First-principles data

| Formula | Symmetry | System | Theory | Result |
|---|---|---|---|---|
| monoclinic Ni$_3$Ca$_6$NaO$_{12}$ | C2, monoclinic | - | r2SCAN+U | mass density 4.19 g/cm^3; energy relative to the most stable decomposition products 22 meV atom⁻¹ |
| tetragonal Mn$_4$HgTe$_4$ | I4/mmm, tetragonal | - | r2SCAN+rVV10 | mass density 5.92 g/cm^3; energy relative to the most stable decomposition products 29 meV atom⁻¹; E$_{coh}$ per atom 3.21 eV/atom |
| monoclinic LiCrB$_2$O$_6$H | Cc, monoclinic | - | r2SCAN+U | mass density 3.52 g/cm^3; energy relative to the most stable decomposition products 92 meV atom⁻¹ |
| tetragonal Th$_5$Fe$_4$OsC$_5$H$_5$ | P4$_2$/m, tetragonal | - | r²SCAN | net spin moment 0.00 Bohr magnetons per atom |
| triclinic Pt$_3$Se$_2$ | P$\bar{1}$, triclinic | - | r2SCAN+rVV10 | net spin moment 0.00 Bohr magnetons per atom |
| Zr3Co | Cmcm | (041) surface, no spin | GGA-PBEsol | γ$_{surf}$ 1.85 J m⁻² |
| ScC3N5 | P21/c | - | r2SCAN+rVV10 | mean atomic volume 9.5 Å³/atom |
| monoclinic TiSi$_3$ | P2$_1$/m, monoclinic | - | r²SCAN | net spin moment 0.00 Bohr magnetons per atom |
| monoclinic Pb$_3$S | C2/m, monoclinic | - | r2SCAN+rVV10 | net spin moment 0.00 Bohr magnetons per atom |
| SrZnGa2S5 | Cm | - | r²SCAN | calculated bandgap energy 3.08 eV |
| CdFe2S4 | I-4 | - | r²SCAN | net spin moment 0.00 Bohr magnetons per atom |
| trigonal Re$_2$Ni$_{10}$O$_{17}$ | P$\bar{3}$, trigonal | - | r2SCAN+U | bulk modulus 54 GPa |
| As2Te3 | R3c | - | r2SCAN+rVV10 | net spin moment 0.00 Bohr magnetons per atom |
| monoclinic TcTiO$_4$ | C2/m, monoclinic | - | r²SCAN | mean atomic volume 10.7 Å³/atom |
| cubic Li$_8$O$_{13}$S$_3$ | Fm$\bar{3}$c, cubic | (111) facet | r²SCAN | ionization potential 6.06 eV |
| MgMn2Rh2P4 | P21/m | - | r²SCAN | maximum local magnetic moment 3.61 Bohr magnetons; saturation magnetisation μ_0M_s 0.00 T; magnitude of the spin polarisation of the Fermi-level density of states 0.00 %; energy advantage of parallel spin alignment over the best alternative arrangement -81 meV per magnetic atom |